Simulation summary

PBEsol gives the (11-20) surface of AlB3As4 [R3m] (3.5 Å film) a surface energy per unit area of 0.76 J m-2.
HSE06 predicts that the (101) surface of Cd2GeSe4 [I-42m] (5.2 Å film) has a surface energy per unit area of 0.20 J m-2.